Computed values

Q: What does rVV10 give for CdI2-type silicon(IV) sulfide (space group P-3m1, No. 164)?
A: The energy relative to the P6322 structure is -173.3 meV/atom.